{"formula": "NiPtSi₂", "sg": "P2₁/m", "case": "point defect Fᵢ", "xc": "DFT-r2SCAN", "E_bind (single F interstitial) [eV]": 0.51, "relaxation volume of one F interstitial [Å3]": 15.3, "total magnetic moment of the cell with one extra F atom relative to the pristine cell [μB]": 0.00}